DFT results

Calculations on the barium antimonide Ba3Sb4 (space group Fdd2, no. 43) with r2SCAN+rVV10 yield an average Bader volume per Ba atom of 30.3 Å³ and an average Bader volume per Sb atom of 46.5 Å³.
Calculations on Ti5ZnIn4 (space group P4/mmm) with r2SCAN yield a Zn-site Vzz of -4.94 ×10²¹ V/m², a zinc electric field gradient (EFG) asymmetry parameter of 0.00, a Zn NQCC (absolute value) of 14.6 MHz and a highest nuclear quadrupole resonance frequency of zinc of 4.37 MHz.
With r2SCAN, we obtain for the scandium rhodium silicide ScRhSi2 (space group Pnma, no. 62) a bulk modulus B0 of 150 GPa.
With r2SCAN, we obtain for the Li-Pd-Sn compound Li3Pd2Sn (space group Fddd, no. 70) a volume per atom of 15.3 Å³ per atom.